compound  case  theory  remark  new Mn-O bond length in the product [Å]
α-cristobalite SiO2(101) with 4.9 single Si-OH groups per nm²  reaction O-H* + Mn(iPr-amd)2 → O-Mn(iPr-amd)* + HiPr-amd (first ligand exchange; iPr-amd = N,N'-diisopropylacetamidinato), surface cell area 1.63 nm²  r²SCAN+rVV10  a second program differs on some of this step's energies  1.91